Relaxed structures from a DFT study of Au on Si's site at the perfect screw dislocation in Si (Fd-3m)

They can include metastable forms and reference structures, such as a clean host or a free molecule. Learned potentials proposed many of the starting structures, and made any amorphous part.

The defect in the dipole's cell (AuSi575, charge -1), relaxed in r2SCAN:
576
Lattice="20.3435 -18.8596 1.9249 19.8426 18.8596 -1.9245 0 0 15.3992" pbc="T T T"
Si 28.894 9.815 -0.966
Si 13.285 8.968 -0.683
Si 26.659 9.075 -0.749
Si 24.424 5.977 -0.584
Si 13.279 6.613 -0.621
Si 15.505 9.773 -0.55
Si 24.414 13.006 -0.582
Si 17.762 5.877 -0.461
Si 19.981 6.682 -0.456
Si 19.974 9.038 -0.497
Si 22.197 9.839 -0.546
Si 15.505 12.131 -0.516
Si 22.191 12.199 -0.49
Si 17.724 12.933 -0.446
Si 17.789 3.523 -0.319
Si 17.704 15.288 -0.313
Si 19.916 16.103 -0.295
Si 15.732 0.366 -0.02
Si 22.307 0.416 -0.01
Si 39.065 0.386 0.008
Si 19.854 18.456 -0.047
Si 13.568 -0.451 0.055
Si 5.596 0.443 0.082
Si 28.879 0.556 0.267
Si 24.644 -3.448 0.428
Si 13.503 -2.81 0.365
Si 5.485 2.788 0.361
Si 34.526 3.468 0.382
Si 32.308 2.645 0.496
Si 11.319 -3.701 0.645
Si 26.84 -2.572 0.598
Si 7.716 3.514 0.611
Si 11.307 -6.02 0.717
Si 7.71 5.889 0.709
Si 30.021 6.669 0.829
Si 29.143 -9.024 0.927
Si 29.142 -6.658 0.852
Si 30.025 9.027 0.91
Si 9.056 -6.687 1.037
Si 9.926 9.023 0.979
Si 27.773 6.001 1.141
Si 9.925 6.658 1.056
Si 31.359 -5.895 1.196
Si 27.758 3.681 1.179
Si 12.162 9.765 1.198
Si 25.547 9.842 1.227
Si 31.351 -3.52 1.301
Si 25.561 2.804 1.32
Si 25.546 12.208 1.293
Si 6.764 -2.665 1.377
Si 12.202 2.68 1.355
Si 14.408 5.847 1.35
Si 16.631 6.646 1.44
Si 23.326 6.694 1.385
Si 16.626 9.003 1.391
Si 23.32 9.054 1.363
Si 18.848 9.805 1.429
Si 14.382 12.914 1.397
Si 4.546 -3.489 1.496
Si 33.585 -2.803 1.537
Si 14.423 3.488 1.497
Si 21.102 5.9 1.475
Si 18.84 12.161 1.473
Si 21.059 12.965 1.459
Si 10.283 -0.549 1.606
Si 18.911 2.734 1.64
Si 21.122 3.545 1.61
Si 21.031 15.319 1.602
Si 33.475 -0.459 1.811
Si 2.2 0.418 1.905
Si 12.401 0.355 1.888
Si 18.987 0.384 1.917
Si 35.699 0.357 1.909
Au 25.476 0.488 1.927
Si 16.78 -0.429 1.963
Si 23.259 -0.381 2.018
Si 6.676 -0.339 2.029
Si 19.159 -16.121 2.179
Si 21.369 -15.303 2.202
Si 21.277 -3.544 2.233
Si 16.831 -2.782 2.195
Si 21.349 -12.947 2.335
Si 19.082 -6.703 2.346
Si 14.619 -3.587 2.296
Si 23.477 -2.708 2.3
Si 35.655 2.702 2.26
Si 4.361 3.579 2.287
Si 16.881 -12.222 2.371
Si 23.567 -12.14 2.412
Si 16.873 -9.864 2.424
Si 23.568 -9.781 2.448
Si 19.093 -9.057 2.386
Si 14.631 -5.942 2.423
Si 21.299 -5.896 2.365
Si 14.658 -13.029 2.457
Si 25.792 -6.611 2.528
Si 10.153 -2.774 2.513
Si 31.122 3.449 2.537
Si 12.416 -9.09 2.618
Si 25.786 -8.969 2.587
Si 12.417 -6.742 2.629
Si 28.045 -3.468 2.607
Si 28.029 -5.842 2.712
Si 8.811 2.871 2.658
Si 31.141 5.822 2.679
Si 28.755 0.492 2.801
Si 8.709 0.564 2.933
Si 28.89 9.817 2.89
Si 7.934 -5.871 3.03
Si 28.861 2.812 3.041
Si 11.057 5.854 3.049
Si 32.508 -6.744 3.117
Si 26.663 6.69 3.128
Si 26.66 9.053 3.127
Si 7.946 -3.501 3.152
Si 11.059 3.486 3.188
Si 13.283 6.637 3.235
Si 13.278 9 3.172
Si 30.255 -2.773 3.255
Si 24.455 5.859 3.28
Si 15.505 9.782 3.301
Si 22.194 9.83 3.301
Si 15.499 12.139 3.334
Si 24.41 12.994 3.257
Si 24.481 3.464 3.358
Si 17.755 5.868 3.387
Si 19.976 6.674 3.39
Si 19.971 9.03 3.35
Si 22.189 12.189 3.356
Si 17.719 12.941 3.406
Si 34.716 -3.59 3.453
Si 3.397 -2.72 3.479
Si 15.56 2.699 3.479
Si 22.241 2.745 3.548
Si 17.777 3.511 3.527
Si 17.698 15.297 3.54
Si 36.928 -2.786 3.552
Si 19.909 16.107 3.561
Si 26.744 -0.524 3.729
Si 3.243 -0.378 3.82
Si 36.877 -0.433 3.782
Si 15.601 0.356 3.837
Si 39.083 0.384 3.832
Si 19.835 18.457 3.827
Si 13.376 -0.459 3.937
Si 20.047 -0.409 3.899
Si 5.407 0.438 3.9
Si 22.219 0.404 3.892
Si 32.494 0.351 3.858
Si 22.495 -16.092 4.101
Si 18.029 -15.346 4.136
Si 17.944 -3.574 4.138
Si 20.152 -2.759 4.123
Si 13.488 -2.804 4.214
Si 30.375 -0.55 4.153
Si 5.472 2.798 4.213
Si 34.509 3.483 4.242
Si 18.006 -12.989 4.275
Si 24.688 -12.926 4.34
Si 20.226 -12.18 4.269
Si 20.219 -9.822 4.313
Si 15.749 -6.732 4.336
Si 22.436 -6.66 4.311
Si 17.966 -5.928 4.265
Si 24.648 -3.491 4.272
Si 13.529 -12.256 4.426
Si 15.751 -9.09 4.365
Si 22.441 -9.017 4.36
Si 24.658 -5.851 4.413
Si 32.285 2.674 4.376
Si 26.91 -12.142 4.512
Si 13.533 -9.9 4.496
Si 26.912 -9.786 4.527
Si 11.256 -3.529 4.46
Si 26.896 -2.747 4.456
Si 7.656 3.689 4.498
Si 11.263 -5.905 4.553
Si 7.669 6.009 4.575
Si 29.148 -6.674 4.705
Si 30.014 6.635 4.672
Si 29.141 -9.034 4.773
Si 9.93 9.032 4.832
Si 30.016 9.001 4.754
Si 9.048 -6.677 4.896
Si 9.921 6.673 4.901
Si 31.403 -6.018 5.031
Si 27.8 5.858 5.009
Si 31.428 -3.7 5.108
Si 27.801 3.48 5.095
Si 12.161 9.779 5.076
Si 25.533 9.858 5.07
Si 25.531 12.215 5.144
Si 6.773 -2.697 5.197
Si 12.21 2.651 5.234
Si 14.407 5.834 5.198
Si 23.326 6.669 5.214
Si 16.626 9 5.239
Si 23.32 9.037 5.199
Si 4.552 -3.507 5.334
Si 25.58 2.724 5.323
Si 21.097 5.897 5.321
Si 16.631 6.641 5.29
Si 18.85 9.804 5.276
Si 18.845 12.162 5.319
Si 14.386 12.916 5.257
Si 21.066 12.968 5.305
Si 33.608 -2.813 5.388
Si 14.43 3.471 5.351
Si 21.12 3.543 5.45
Si 21.043 15.326 5.446
Si 8.689 0.534 5.455
Si 18.904 2.733 5.484
Si 25.69 0.38 5.636
Si 33.668 -0.455 5.688
Si 6.571 -0.372 5.733
Si 16.75 -0.436 5.78
Si 23.45 -0.385 5.784
Si 2.198 0.415 5.804
Si 18.929 0.384 5.763
Si 35.832 0.361 5.766
Si 12.297 0.325 5.884
Si 19.165 -16.126 6.023
Si 21.376 -15.314 6.048
Si 16.817 -2.787 6.038
Si 14.609 -3.597 6.142
Si 21.283 -3.534 6.079
Si 23.501 -2.725 6.136
Si 35.671 2.7 6.098
Si 4.357 3.576 6.143
Si 21.353 -12.958 6.183
Si 16.879 -12.214 6.223
Si 19.096 -9.052 6.238
Si 19.089 -6.696 6.2
Si 21.309 -5.889 6.213
Si 14.657 -13.02 6.317
Si 23.571 -12.154 6.263
Si 16.875 -9.857 6.276
Si 23.564 -9.798 6.298
Si 14.625 -5.953 6.264
Si 12.402 -9.098 6.439
Si 25.791 -9.016 6.433
Si 12.403 -6.739 6.431
Si 25.787 -6.657 6.376
Si 8.819 2.758 6.365
Si 31.118 3.473 6.421
Si 28.042 -3.553 6.465
Si 10.162 -2.884 6.505
Si 31.132 5.842 6.541
Si 28.021 -5.902 6.584
Si 30.362 -0.591 6.664
Si 28.889 9.805 6.733
Si 10.263 -0.578 6.784
Si 7.917 -5.869 6.887
Si 11.039 5.852 6.894
Si 26.653 6.709 6.933
Si 26.656 9.06 6.95
Si 32.507 -6.727 7.015
Si 7.915 -3.503 7.03
Si 30.277 -2.899 6.957
Si 11.026 3.482 7.011
Si 13.284 8.967 7.018
Si 28.909 2.741 7.05
Si 24.441 5.9 7.136
Si 13.278 6.612 7.079
Si 15.505 9.774 7.15
Si 22.201 9.83 7.142
Si 24.414 13.003 7.115
Si 24.454 3.54 7.243
Si 17.763 5.876 7.238
Si 19.984 6.679 7.241
Si 19.975 9.035 7.2
Si 15.506 12.131 7.183
Si 22.193 12.192 7.203
Si 34.72 -3.59 7.31
Si 3.417 -2.721 7.32
Si 15.578 2.707 7.338
Si 17.725 12.934 7.255
Si 36.928 -2.783 7.414
Si 22.236 2.757 7.393
Si 17.79 3.522 7.379
Si 17.708 15.29 7.388
Si 19.918 16.107 7.405
Si 32.398 0.315 7.559
Si 3.374 -0.377 7.677
Si 20.073 -0.405 7.7
Si 26.656 -0.385 7.71
Si 36.881 -0.433 7.677
Si 15.717 0.365 7.691
Si 22.282 0.406 7.656
Si 39.068 0.388 7.705
Si 19.858 18.458 7.65
Si 13.557 -0.452 7.762
Si 5.596 0.443 7.781
Si 22.489 -16.09 7.962
Si 18.038 -15.339 7.979
Si 17.939 -3.565 7.984
Si 20.151 -2.755 7.965
Si 28.778 0.522 7.98
Si 18.012 -12.985 8.121
Si 20.23 -12.178 8.114
Si 17.962 -5.921 8.114
Si 24.645 -3.506 8.116
Si 13.499 -2.812 8.066
Si 5.485 2.788 8.061
Si 34.525 3.469 8.08
Si 24.689 -12.928 8.201
Si 20.222 -9.823 8.161
Si 15.748 -9.084 8.216
Si 22.442 -9.018 8.207
Si 15.743 -6.726 8.187
Si 22.436 -6.662 8.161
Si 32.306 2.643 8.197
Si 13.522 -12.235 8.281
Si 13.521 -9.87 8.344
Si 24.66 -5.863 8.259
Si 11.315 -3.705 8.345
Si 26.871 -2.703 8.261
Si 7.716 3.513 8.313
Si 26.904 -12.127 8.413
Si 26.908 -9.777 8.409
Si 11.303 -6.025 8.416
Si 7.709 5.888 8.412
Si 30.015 6.666 8.532
Si 29.148 -9.043 8.638
Si 29.151 -6.685 8.57
Si 30.022 9.024 8.611
Si 9.053 -6.694 8.736
Si 9.925 9.02 8.692
Si 27.763 5.996 8.848
Si 9.924 6.656 8.763
Si 31.366 -5.906 8.897
Si 27.752 3.676 8.917
Si 12.162 9.762 8.901
Si 25.547 9.842 8.922
Si 31.369 -3.533 8.995
Si 25.546 12.207 8.99
Si 6.763 -2.666 9.075
Si 12.201 2.681 9.056
Si 14.408 5.847 9.05
Si 16.631 6.647 9.138
Si 23.326 6.698 9.071
Si 16.626 9.003 9.089
Si 23.32 9.056 9.052
Si 18.849 9.805 9.125
Si 14.383 12.912 9.099
Si 4.546 -3.491 9.195
Si 33.597 -2.804 9.238
Si 25.565 2.785 9.187
Si 14.422 3.489 9.197
Si 21.105 5.9 9.173
Si 18.841 12.161 9.172
Si 21.059 12.968 9.151
Si 10.278 -0.55 9.307
Si 18.914 2.735 9.338
Si 21.127 3.544 9.307
Si 21.033 15.322 9.298
Si 33.488 -0.458 9.503
Si 25.502 0.432 9.546
Si 23.335 -0.379 9.642
Si 2.203 0.419 9.604
Si 12.393 0.356 9.593
Si 18.988 0.385 9.62
Si 35.71 0.36 9.603
Si 16.78 -0.43 9.666
Si 6.673 -0.34 9.728
Si 19.159 -16.119 9.875
Si 21.37 -15.303 9.901
Si 21.279 -3.535 9.924
Si 16.829 -2.783 9.896
Si 21.348 -12.947 10.034
Si 19.087 -6.698 10.045
Si 14.617 -3.588 9.996
Si 23.492 -2.721 9.976
Si 35.663 2.704 9.953
Si 4.361 3.58 9.988
Si 16.881 -12.22 10.07
Si 23.566 -12.143 10.113
Si 16.874 -9.861 10.123
Si 23.566 -9.785 10.149
Si 19.096 -9.054 10.085
Si 14.63 -5.944 10.123
Si 21.306 -5.89 10.061
Si 14.658 -13.027 10.156
Si 25.791 -6.621 10.232
Si 10.152 -2.775 10.213
Si 31.159 3.48 10.238
Si 12.413 -9.092 10.317
Si 25.785 -8.977 10.29
Si 12.415 -6.744 10.328
Si 28.039 -3.486 10.309
Si 28.028 -5.855 10.423
Si 8.811 2.869 10.359
Si 31.155 5.845 10.381
Si 28.808 0.559 10.502
Si 8.705 0.562 10.634
Si 28.894 9.827 10.589
Si 7.934 -5.871 10.728
Si 32.51 -6.748 10.821
Si 28.911 2.867 10.76
Si 11.058 5.851 10.752
Si 26.665 6.714 10.834
Si 26.664 9.071 10.828
Si 7.945 -3.502 10.851
Si 30.256 -2.774 10.934
Si 11.059 3.484 10.89
Si 13.284 6.636 10.936
Si 13.279 8.999 10.875
Si 24.438 5.936 10.997
Si 19.971 9.032 11.047
Si 15.506 9.781 11.001
Si 22.19 9.844 10.988
Si 15.5 12.137 11.034
Si 22.187 12.199 11.049
Si 24.411 12.997 10.954
Si 24.453 3.583 11.104
Si 17.755 5.87 11.084
Si 19.975 6.676 11.087
Si 17.72 12.94 11.106
Si 34.72 -3.592 11.156
Si 3.398 -2.719 11.178
Si 15.561 2.699 11.177
Si 17.777 3.513 11.223
Si 17.699 15.297 11.242
Si 36.932 -2.785 11.254
Si 22.245 2.769 11.256
Si 19.91 16.107 11.26
Si 26.774 -0.325 11.424
Si 3.243 -0.378 11.52
Si 36.887 -0.43 11.476
Si 15.602 0.356 11.538
Si 32.516 0.358 11.546
Si 39.091 0.387 11.53
Si 19.835 18.458 11.528
Si 13.376 -0.458 11.637
Si 20.107 -0.395 11.577
Si 5.406 0.439 11.6
Si 22.301 0.423 11.561
Si 22.496 -16.09 11.8
Si 18.036 -15.342 11.833
Si 17.953 -3.564 11.836
Si 20.164 -2.748 11.82
Si 30.398 -0.546 11.822
Si 13.489 -2.802 11.914
Si 5.471 2.798 11.913
Si 34.532 3.49 11.938
Si 18.01 -12.985 11.974
Si 24.687 -12.925 12.041
Si 20.229 -12.175 11.969
Si 20.222 -9.817 12.012
Si 15.756 -6.724 12.035
Si 22.439 -6.649 12.011
Si 17.974 -5.92 11.964
Si 24.639 -3.473 11.968
Si 13.541 -12.241 12.126
Si 15.758 -9.081 12.064
Si 22.444 -9.009 12.058
Si 24.661 -5.837 12.112
Si 26.859 -2.647 12.087
Si 32.314 2.685 12.068
Si 26.909 -12.141 12.215
Si 13.54 -9.888 12.196
Si 26.909 -9.784 12.233
Si 11.258 -3.526 12.159
Si 7.656 3.689 12.198
Si 11.265 -5.901 12.252
Si 7.669 6.009 12.275
Si 29.139 -6.66 12.423
Si 30.026 6.654 12.371
Si 29.136 -9.026 12.484
Si 9.929 9.033 12.533
Si 30.022 9.016 12.453
Si 9.05 -6.67 12.595
Si 9.921 6.673 12.602
Si 31.4 -6.017 12.731
Si 27.811 5.888 12.711
Si 31.407 -3.698 12.809
Si 27.823 3.514 12.804
Si 12.159 9.781 12.776
Si 25.533 9.872 12.772
Si 25.533 12.225 12.844
Si 6.774 -2.696 12.896
Si 12.213 2.65 12.933
Si 14.409 5.834 12.898
Si 23.302 6.737 12.912
Si 16.628 9 12.938
Si 23.307 9.084 12.898
Si 4.554 -3.505 13.033
Si 25.579 2.813 13.025
Si 21.094 5.907 13.021
Si 16.632 6.641 12.989
Si 18.851 9.805 12.975
Si 18.845 12.162 13.018
Si 14.384 12.915 12.956
Si 21.067 12.968 13.004
Si 33.599 -2.812 13.083
Si 14.432 3.471 13.05
Si 21.044 15.326 13.146
Si 8.689 0.534 13.155
Si 18.901 2.738 13.181
Si 21.113 3.55 13.156
Si 33.684 -0.453 13.378
Si 6.571 -0.372 13.433
Si 18.967 0.388 13.445
Si 25.702 0.484 13.373
Si 16.777 -0.432 13.466
Si 23.478 -0.351 13.5
Si 2.198 0.416 13.505
Si 35.846 0.364 13.459
Si 12.299 0.325 13.583
Si 19.168 -16.122 13.721
Si 21.379 -15.309 13.747
Si 16.826 -2.782 13.736
Si 14.615 -3.591 13.84
Si 21.292 -3.516 13.779
Si 23.507 -2.693 13.837
Si 35.68 2.703 13.798
Si 4.357 3.579 13.843
Si 21.355 -12.952 13.883
Si 16.887 -12.207 13.923
Si 19.102 -9.043 13.938
Si 19.097 -6.686 13.9
Si 21.316 -5.873 13.914
Si 14.667 -13.012 14.016
Si 23.574 -12.145 13.963
Si 16.881 -9.85 13.976
Si 23.567 -9.787 13.998
Si 14.631 -5.946 13.963
Si 12.409 -9.087 14.139
Si 25.791 -8.998 14.135
Si 12.409 -6.73 14.13
Si 25.782 -6.631 14.079
Si 8.82 2.757 14.065
Si 31.153 3.491 14.103
Si 27.986 -3.44 14.163
Si 10.164 -2.882 14.205
Si 31.147 5.857 14.237
Si 27.999 -5.826 14.277
Si 30.405 -0.581 14.332
Si 10.265 -0.576 14.484
Si 7.919 -5.863 14.587
Si 11.041 5.849 14.591
Si 26.657 6.728 14.633
Si 32.503 -6.723 14.717
Si 7.917 -3.498 14.73
Si 30.257 -2.876 14.653
Si 28.958 2.772 14.739
Si 11.028 3.481 14.71
Si 24.413 3.644 14.9
Si 34.71 -3.591 15.009
Si 3.418 -2.721 15.02
Si 15.579 2.707 15.037
Si 36.921 -2.784 15.112
Si 22.231 2.767 15.095
Si 32.423 0.322 15.248
Si 3.373 -0.376 15.378
Si 20.094 -0.396 15.399
Si 36.876 -0.434 15.38
Si 26.745 -0.218 15.415
Si 22.489 -16.089 15.662
Si 18.046 -15.336 15.68
Si 17.949 -3.557 15.683
Si 20.162 -2.747 15.672
Si 18.017 -12.981 15.822
Si 20.234 -12.171 15.815
Si 17.967 -5.915 15.813
Si 24.69 -12.924 15.9
Si 20.228 -9.814 15.861
Si 15.754 -9.077 15.915
Si 22.449 -9.002 15.907
Si 15.748 -6.72 15.886
Si 22.445 -6.641 15.864
Si 13.533 -12.224 15.979
Si 13.528 -9.861 16.044
Si 24.666 -5.819 15.963
Si 26.904 -12.122 16.111
Si 26.908 -9.769 16.106
